crystal, space group, case, functional, remark, ΔE_f [eV]
Hf2 O8 Ti1 V1, "Pm, monoclinic", "neutral antisite vanadium on the hafnium sublattice (site 2 of 2), 24-atom cell, μ_i = μ_i(pure element)", GGA-PBE, doubtful, 3.65
Fe4 Hf1 Sc1, "F-43m, cubic", "neutral antisite scandium on the iron sublattice (ScFe), 24-atom cell, μ_i = μ_i(pure element)", GGA-PBEsol, -, 1.63
Cd3 S2 Se1, "P3m1, trigonal", "neutral cadmium self-interstitial (Cd_{i}), 24-atom cell, μ_i = μ_i(pure element)", LAK, doubtful: it includes the strain energy of another functional's geometry, 3.06
PbSnSe2Te, R3m, "neutral Pb-on-Sn antisite, 35-atom cell, from the pure elements", r²SCAN, doubtful: it includes the strain energy of another functional's geometry, 0.06
Pt1 Se1 Te1, "P3m1, trigonal", "neutral antisite selenium on the platinum sublattice (SePt), 27-atom cell, μ_i = μ_i(pure element)", vdW-DF-cx, doubtful: it includes the strain energy of another functional's geometry, 1.00
Cu10 Hf1 Sr1, "P6/mmm, hexagonal", "neutral vacant copper site (VCu) (site 3 of 3), 36-atom cell, μ_i = μ_i(pure element)", PET-OMat-S+D3(BJ) (machine-learned potential), -, 0.54
ZnAg3, Cmmm, "neutral Zn-on-Ag antisite (next to 10 Ag and 2 Zn), 32-atom cell, Zn-rich", SevenNet-l3i5 (machine-learned potential), -, -0.18
MgCu2-type ZrW2, -, "neutral antisite tungsten on the zirconium sublattice (WZr), 24-atom simulation cell, W-rich chemical potentials", SCAN, doubtful: it includes the strain energy of another functional's geometry, 1.62
InGaAlP3, P3m1, "neutral P vacancy (next to 3 Al and 1 Ga), 36-atom cell, from the pure elements", r²SCAN+D3(BJ), doubtful: it includes the strain energy of another functional's geometry, 4.84
hafnium zirconate, "I41/a, tetragonal", "neutral vacant oxygen site (VO), 24-atom cell, μ_i = μ_i(pure element)", SevenNet-0 (machine-learned potential), -, 6.32
ScGaAl2P4, P4/mmm, "neutral Ga-on-Sc antisite, under +3% of biaxial strain in the (001) plane, 32-atom cell, from the pure elements", GGA-PBE, doubtful: it includes the strain energy of another functional's geometry, 3.04
Al1 N4 Sc2 Y1, "P2, monoclinic", "neutral antisite aluminum on the yttrium sublattice (AlY) (site 2 of 2), 32-atom cell, μ_i = μ_i(pure element)", PET-OMat-S (machine-learned potential), -, 1.75
As5 Ga2 In3, "Cm, monoclinic", "neutral antisite gallium on the indium sublattice (GaIn) (site 3 of 3), 30-atom cell, μ_i = μ_i(pure element)", DFT-LDA, doubtful: it includes the strain energy of another functional's geometry, 0.11
Al1 B1 N1 P1, "P3m1, trigonal", "neutral antisite boron on the phosphorus sublattice (BP), biaxially strained by -1% in the (0001) plane (ordered-cell indices), supercell of 36 atoms, chemical potentials of the pure elements", PBE+D3, doubtful: it includes the strain energy of another functional's geometry, 3.00
Si1 Sn1, "R-3m, rhombohedral", "neutral vacant silicon site (VSi) (next to 4 Sn), 32-atom simulation cell, Si-rich chemical potentials", SevenNet-0 (machine-learned potential), -, 0.53
rosiaite (lead metaantimonate), -, "neutral antisite lead on the antimony sublattice (PbSb), 27-atom cell, μ_i = μ_i(pure element)", PET-OMat-S (machine-learned potential), -, 3.47